Computed values

[DFT-PBEsol] Ga2 In1 O6 Sc1 in P3m1, P = 2 GPa: lowest zone-centre optic mode frequency (negative when imaginary) = 78.69 cm^-1, mean high-frequency relative permittivity = 4.622, mean long-wavelength refractive index = 2.150, n_e − n_o = -0.029
[DFT-PBE] Hg1 O6 Pb2 Te1 in Fm-3m: lowest zone-centre optic mode frequency (negative when imaginary) = -211.1 cm^-1
[DFT-r2SCAN] O2 Pb1 Se1 Ti1 in P4/mmm: lowest zone-centre optic mode frequency (negative when imaginary) = -373.0 cm^-1
[DFT-PBEsol] 2H-SiC, -1.5% strain along [0001], no Poisson relaxation: lowest zone-centre optic mode frequency (negative when imaginary) = 252.4 cm^-1
[DFT-PBE] W2CoNi in Pmmm: lowest zone-centre optic mode frequency (negative when imaginary) = 81.48 cm^-1
[DFT-PBE] Ta1 Ti1 in Cmmm, +2.4% strain along [100], no Poisson relaxation: lowest zone-centre optic mode frequency (negative when imaginary) = -46.54 cm^-1
[DFT-r2SCAN] Bi3 Sb1 Y4 in Pm-3m: lowest zone-centre optic mode frequency (negative when imaginary) = 52.41 cm^-1
[PET-OMAD-S (machine-learned potential)] Ag1 Cd1 Mg2 in Fm-3m, P = 8 GPa: lowest zone-centre optic mode frequency (negative when imaginary) = 103.4 cm^-1
[PET-OMAD-S (machine-learned potential)] Cr1 La2 O6 in I-42m: lowest zone-centre optic mode frequency (negative when imaginary) = -65.37 cm^-1
[PET-OMAD-S (machine-learned potential)] InS, sheet, +4.5% uniaxial strain along a shortest lattice vector: lowest zone-centre optic mode frequency (negative when imaginary) = 35.66 cm^-1
[DFT-PBE] La1 Pd2 Si2 in I4/mmm: lowest zone-centre optic mode frequency (negative when imaginary) = 98.55 cm^-1
[DFT-PBE] hexagonal CsMgCl3 in P63/mmc, (0001) biaxial strain, ε = -3%: lowest zone-centre optic mode frequency (negative when imaginary) = 33.31 cm^-1